Computed values

Calculations on V$_{3}$Mo$_{2}$Ru in #65 with PET-MAD-S 1.6 (machine-learned potential) yield a bulk modulus B of 177 GPa.

Calculations on Cd$_{2}$GeSiP$_{4}$ in #82 with PBEsol yield a bulk modulus B of 78 GPa.

With PBEsol, we obtain for IrNi$_{5}$Zn$_{6}$ in #65 a bulk modulus B of 182 GPa.

Calculations on IrRh$_{4}$In$_{5}$ in #123 with MACE-MPA-0 (machine-learned potential) yield a bulk modulus B of 149 GPa.

Calculations on SiSbSe$_{3}$ in #148 with r2SCAN+D3(BJ) yield a bulk modulus B of 29 GPa.

Calculations on Au$_{5}$Cu$_{4}$ in #139 with PBEsol yield a bulk modulus B of 171 GPa.

With PBEsol, we obtain for IrRh$_{2}$Pt in #123 a bulk modulus B of 315 GPa.

Calculations on Zr2Rh2SbAs in P-4m2 with HSE06 yield a bulk modulus B of 159 GPa.

With PBEsol, we obtain for Sr$_{2}$Pd$_{4}$P$_{3}$ in #119 a bulk modulus B of 112 GPa.

With r2SCAN, we obtain for PbCd3SeS3 in Cm a bulk modulus B of 38 GPa.

Calculations on CdSnO$_{3}$ in #161 with SevenNet-0 (machine-learned potential) yield a bulk modulus B of 148 GPa. When CdSnO3 (phase not stated) is measured, the bulk modulus is 185 GPa.

With PBEsol, we obtain for ordered Ba$_{0.25}$Ca$_{0.75}$O in #221 a bulk modulus B of 99 GPa.

Calculations on Pb$_{4}$Sn$_{4}$S$_{2}$TeSe$_{5}$ in #6 with PET-MAD-S 1.6 (machine-learned potential) yield a bulk modulus B of 25 GPa.

With PET-OMat-S (machine-learned potential), we obtain for rock-salt UBi a bulk modulus B of 53 GPa.

Calculations on WSiGe in #153 with r2SCAN yield a bulk modulus B of 211 GPa.

With MACE-MPA-0 (machine-learned potential), we obtain for Ag$_{3}$Au$_{3}$O$_{4}$ in #166 a bulk modulus B of 45 GPa.

Calculations on Cs$_{2}$K$_{2}$ZnBiSb in #160 with r2SCAN yield a bulk modulus B of 11 GPa.

With PET-MAD-S 1.6 (machine-learned potential), we obtain for TiPd$_{5}$Cu$_{2}$ in #139 a bulk modulus B of 149 GPa.

With rev-vdW-DF2, we obtain for AsSeCl in P3m1 a bulk modulus B of 31 GPa.

With MACE-MPA-0 (machine-learned potential), we obtain for TiNb3C2P2 in P3m1 a bulk modulus B of 231 GPa.

With r2SCAN, we obtain for Ga$_{3}$PAs$_{2}$ in #12 a bulk modulus B of 87 GPa.

Calculations on PtNi2Cu3 in P-6m2 with EAM (force field) yield a bulk modulus B of 140 GPa.

Calculations on Sc$_{6}$Te$_{3}$S$_{2}$ in #5 with PET-OMat-S (machine-learned potential) yield a bulk modulus B of 56 GPa.

Calculations on SrPd$_{4}$In$_{6}$ in #121 with PBEsol yield a bulk modulus B of 87 GPa.

With PET-OMAD-S (machine-learned potential), we obtain for Hf7TiSn4 in C2/m a bulk modulus B of 116 GPa.

Calculations on FePt$_{4}$ in #87 with SevenNet-l3i5 (machine-learned potential) yield a bulk modulus B of 234 GPa.

With PET-MAD-S 1.6 (machine-learned potential), we obtain for Na$_{3}$Tl$_{2}$Br$_{5}$ in #12 a bulk modulus B of 19 GPa.

Calculations on V$_{3}$Ni$_{2}$Ir in #12 with SevenNet-0 (machine-learned potential) yield a bulk modulus B of 165 GPa.

With MACE-MPA-0 (machine-learned potential), we obtain for MgHgO2 in C2/c a bulk modulus B of 91 GPa.

With PBEsol, we obtain for NiPtSi4 in P4/mmm a bulk modulus B of 156 GPa.

Calculations on SrPt3Si2 in P6/mmm with PET-OMAD-S (machine-learned potential) yield a bulk modulus B of 145 GPa.

With MACE-MPA-0 (machine-learned potential), we obtain for Y$_{2}$PdPtAs$_{2}$ in #26 a bulk modulus B of 107 GPa.